Calculated properties

| Formula | Theory | Remark | Heat of reaction ΔH at 298 K [kJ mol⁻¹] |
|---|---|---|---|
| gas-phase abstraction from Nb(CH3)3Cl2 by NH2 to form Nb(CH2)(CH3)2Cl2 and NH3 | PBE0-D3(BJ)//ωB97X-D3(BJ) | the same calculation in ωB97M-V missed its lab check on transition metals' reaction enthalpies; a species has a lower, rearranged form | -43.8 |
| vapor-phase ligand metathesis of NbH2F3 with BH3 giving NbH3F2 and BH2F | PBE0-D3(BJ)//ωB97X-D3(BJ) | not checked against measurements | -27.0 |